Task: estimate the PBEsol+DMFT result for Pd₃Pt₅ [R3̄m].
Answer: largest long-lived d-shell local moment in the paramagnetic state 0.105 μ_B, maximum short-time (τ = 0) d-shell moment 0.759 μ_B and m*/m_band 1.068

Task: estimate the PBEsol+DMFT result for Pd₄ZrHf₂Ge₂Si₂ [Immm].
Answer: largest long-lived d-shell local moment in the paramagnetic state 0.025 μ_B, maximum short-time (τ = 0) d-shell moment 0.781 μ_B and m*/m_band 1.012

Task: estimate the PBEsol+DMFT result for A15 Nb3Al [Pm-3n].
Answer: largest long-lived d-shell local moment in the paramagnetic state 0.195 μ_B, maximum short-time (τ = 0) d-shell moment 1.744 μ_B and m*/m_band 1.135

Task: estimate the PBEsol+DMFT result for CrB-type MnB (+3% biaxial strain parallel to (001)).
Answer: largest long-lived d-shell local moment in the paramagnetic state 1.193 μ_B, maximum short-time (τ = 0) d-shell moment 2.226 μ_B and m*/m_band 2.820